Crystal & Space group & Case & Method & Remark & Result \\
\hline
ScZr$_2$Au$_3$Al$_3$ & #38 & (001) biaxial strain, ε = -1% & HSE06 & - & DOS within ~0.2 eV of E$_F$ 0.288 states/eV per atom; elastic strain energy 2.619 meV per atom; average in-plane stress (σ$_{xx}$ + σ$_{yy}$)/2 (tensile > 0) -2.338 GPa \\
InTaNi$_2$ & #123 & - & mBEEF & - & DOS within ~0.2 eV of E$_F$ 0.551 states/eV per atom; mean Fermi velocity ⟨v$_F$⟩ 3.978 10⁵ m/s \\
Gd$_2$NiZn$_3$ & #25 & uniaxial [010] strain of +1.5% & PBEsol & - & DOS within ~0.2 eV of E$_F$ 0.786 states/eV per atom; DOS spin polarization near E$_F$ 0.55 %; largest local spin magnetic moment μ$_{spin}$ 6.838 μ_B; elastic strain energy 1.139 meV per atom; applied uniaxial stress (σ > 0 for tension) 1.464 GPa \\
Pd$_2$In$_3$ & #164 & (10$\bar{1}$0) biaxial strain, ε = -3% & revTPSS & - & DOS within ~0.2 eV of E$_F$ 0.290 states/eV per atom \\
anti-CdI2-type Ti2O & P-3m1 & - & r2SCAN & - & DOS within ~0.2 eV of E$_F$ 0.322 states/eV per atom; mean Fermi velocity ⟨v$_F$⟩ 4.238 10⁵ m/s \\
NbAu$_2$ & #191 & (11$\bar{2}$0) biaxial strain, ε = -4.5% & WC & - & DOS within ~0.2 eV of E$_F$ 0.313 states/eV per atom \\
Y$_2$Sc$_2$BiS$_3$ & #65 & - & r2SCAN & - & DOS within ~0.2 eV of E$_F$ 0.421 states/eV per atom \\
SnGe5Pb2 & Pmm2 & - & PBEsol+SOC & - & DOS within ~0.2 eV of E$_F$ 0.136 states/eV per atom \\
MoSn2SSe5 & P3m1 & - & SCAN & - & DOS within ~0.2 eV of E$_F$ 0.242 states/eV per atom \\
W$_3$Mo$_4$ & #42 & - & MS-B86bl & - & DOS within ~0.2 eV of E$_F$ 0.554 states/eV per atom \\
TiFe$_4$In & #216 & (111) biaxial strain, ε = +0.8% & LDA & doubtful & DOS within ~0.2 eV of E$_F$ 0.778 states/eV per atom; DOS spin polarization near E$_F$ -7.23 %; largest local spin magnetic moment μ$_{spin}$ 1.579 μ_B; magnetocrystalline anisotropy energy (positive for an easy axis) 0.000 meV per atom; MAE per unit volume (positive for easy-axis anisotropy) -0.003 MJ/m³; μ$_{orb}$ of the most magnetic element 0.043 μ_B \\
Zr2NiSi2 & Immm & on the lattice of Zr2PdSi2 & vdW-DF & - & DOS within ~0.2 eV of E$_F$ 0.837 states/eV per atom \\
Ta$_3$Co$_5$ & #65 & uniaxial [010] strain of -3.6% & PBEsol & - & DOS within ~0.2 eV of E$_F$ 0.922 states/eV per atom; elastic strain energy 11.40 meV per atom; applied uniaxial stress (σ > 0 for tension) -7.727 GPa \\
CaSiSe$_3$ & #221 & - & WC & - & DOS within ~0.2 eV of E$_F$ 0.428 states/eV per atom \\
Cr$_2$Ir & #63 & (001) biaxial strain, ε = +1.5% & mBEEF & doubtful: the average over energy may be far from the value at the Fermi level itself, and can even change the other way & DOS within ~0.2 eV of E$_F$ 1.050 states/eV per atom \\
PdNb2S6 & C2/m & +2% uniaxial strain along [010], other dimensions held & r2SCAN+D3(BJ) & - & DOS within ~0.2 eV of E$_F$ 0.103 states/eV per atom; elastic strain energy 4.199 meV per atom; applied uniaxial stress (σ > 0 for tension) 3.609 GPa \\
LuNiSi & #109 & lattice parameters set to CeNiSi values & HISS & - & DOS within ~0.2 eV of E$_F$ 0.426 states/eV per atom \\
YNiIn & #189 & (10$\bar{1}$0) biaxial strain, ε = +3% & WC & - & DOS within ~0.2 eV of E$_F$ 0.816 states/eV per atom \\
HfAlGe & Cmcm & - & vdW-DF-C09 & - & DOS within ~0.2 eV of E$_F$ 0.427 states/eV per atom \\
PrAgAl$_3$ & #107 & - & LDA+U & - & DOS within ~0.2 eV of E$_F$ 3.015 states/eV per atom; DOS spin polarization near E$_F$ 90.83 %; largest local spin magnetic moment μ$_{spin}$ 1.913 μ_B \\
Sr$_2$Au$_6$Pb & #225 & - & WC & - & DOS within ~0.2 eV of E$_F$ 0.317 states/eV per atom \\
TiIrNi$_2$Ge$_2$ & #99 & - & LDA+SOC & - & DOS within ~0.2 eV of E$_F$ 1.026 states/eV per atom \\
LaZrPd$_2$Ge$_2$ & #164 & - & HSE06 & - & DOS within ~0.2 eV of E$_F$ 0.320 states/eV per atom \\
Rh$_4$Ni$_2$In$_2$BC & #139 & - & WC & - & DOS within ~0.2 eV of E$_F$ 0.476 states/eV per atom \\
Ir$_2$NiCuAl$_6$ & #38 & at 10 GPa & BEEF-vdW & - & DOS within ~0.2 eV of E$_F$ 0.317 states/eV per atom \\
TiCo7 & P-6m2 & - & BLYP & doubtful & DOS within ~0.2 eV of E$_F$ 1.147 states/eV per atom; DOS spin polarization near E$_F$ -52.56 %; largest local spin magnetic moment μ$_{spin}$ 1.359 μ_B \\
Na$_3$SbTe$_4$ & #12 & lattice parameters set to Ag$_3$SbTe$_4$ values & HSE06 & - & DOS within ~0.2 eV of E$_F$ 0.539 states/eV per atom \\
La2AlO2 & I4/mmm & on the lattice of La2InO2 & LDA & doubtful: it relaxed to a cell whose proportions differ from the given one's by over 8% & DOS within ~0.2 eV of E$_F$ 0.999 states/eV per atom \\
ScNi$_5$In$_2$ & #139 & lattice parameters set to ScPd$_5$In$_2$ values & r2SCAN & - & DOS within ~0.2 eV of E$_F$ 0.689 states/eV per atom \\
VIr$_4$Si$_5$ & #156 & - & r2SCAN & - & DOS within ~0.2 eV of E$_F$ 0.402 states/eV per atom \\
Cu$_4$Zn$_5$ & #139 & - & r2SCAN & - & DOS within ~0.2 eV of E$_F$ 0.204 states/eV per atom \\
UCuAs2 & P4/nmm & - & AM05 & - & DOS within ~0.2 eV of E$_F$ 1.724 states/eV per atom; DOS spin polarization near E$_F$ 81.28 %; largest local spin magnetic moment μ$_{spin}$ 1.961 μ_B \\